First-principles data

With DD-PBE0 on HSE06 geometries, we obtain for the N_O–In_Hf complex in monoclinic hafnium(IV) oxide (charge -1, spin 1/2, on the O site with 3 Hf at a mean 2.08 Å, about C1 symmetry, nucleus: Hf with 6 O at 2.04 to 2.23 Å and 1 N at 2.10 Å, 2.1 Å from the atom with the most spin) (remark: this charge is never the stable one; the isotropic part lacks core polarization) an isotropic ¹⁷⁷Hf hyperfine coupling a of -25.3 MHz and an axial ¹⁷⁷Hf hyperfine coupling b (A∥ = a + 2b) of 1.06 MHz.